Computed values

## *CNH2 → *CNH + *H on the N/Ti-terminated TiN(100) facet
rev-vdW-DF2 results
remark: not checked against measurements
reaction energy for separately adsorbed reactants and products: 0.28 eV

## Cl abstraction from adsorbed cyclo[CH(SiCl)CHCHCHCH] giving adsorbed cyclo[CH(Si)CHCHCHCH] and adsorbed Cl on Si-terminated C54-TiSi2(111)
RPBE//rev-vdW-DF2 results
remark: not checked against measurements
reaction energy for separately adsorbed reactants and products: 0.36 eV

## the reaction Ru(dmpd)* + O* → Ru(CH3C(CH2)CC(CH2)CH3)* + OH* on Ru(10-11), dmpd: 2,4-dimethylpentadienyl
optB88-vdW//rev-vdW-DF2 results
remark: this method puts whole depositions too far uphill
reaction energy for separately adsorbed reactants and products: 0.52 eV

## Si(110), with one H on each top Si atom, etch step (*Si)(*SiH)2Si(OH) + H2O2(g) → (*SiH)2Si(OH)2 + *Si(OH) (H2O2 breaking the Si-Si back bond), 1.25 nm² cell
rev-vdW-DF2//r2SCAN+rVV10 results
remark: not checked against measurements
reaction energy ΔEr (product relative to isolated reactants): -4.48 eV

## splitting of CCHCHC(C)CHC* into co-products CCHCHCC* and CHC* on the (211) face of rhodium
RPBE//rev-vdW-DF2 results
remark: not checked against measurements
reaction energy for separately adsorbed reactants and products: -0.42 eV

## the reaction CH3N(C)CH2* → CH3NC* + CH2* on Ir(111)
RPBE//rev-vdW-DF2 results
remark: not checked against measurements
reaction energy for separately adsorbed reactants and products: -0.37 eV

## elementary step SiI(ads) + H(ads) → HI(ads) + Si(ads) on Mo(110)
RPBE//rev-vdW-DF2 results
remark: not checked against measurements
reaction energy for separately adsorbed reactants and products: 1.46 eV

## bare W(110), reaction [C4H10N]* + MoCl5 → Cl* + [C4H10N]MoCl4 at a full inhibitor layer of butylamine (bound by BuNH2 → C4H10N* + ½ H2; 6.1 per nm²), 1.48 nm² cell
r2SCAN+rVV10 results
remark: not checked against measurements; other bonds change too
ΔE, separated reactants → adsorbed products: -0.94 eV
overall energy change of reaction from isolated reactants to isolated products: 0.26 eV